Calculated properties

When a two-dimensional crystal of Na2HfI6 (R-3) (number of layers: 1) is calculated with HSE06+D3, the average nearest-neighbour interatomic distance is 2.926 Å, the distance between the outermost atomic planes is 3.382 Å and the lattice parameter a is 7.693 Å.
When a (001) slab of SrIrSi (P2_13) (6.4 Å slab) is calculated with r2SCAN, the average nearest-neighbour interatomic distance is 2.509 Å, the vertical distance between the film's topmost and bottommost nuclei is 5.338 Å and the min. internuclear distance is 2.227 Å.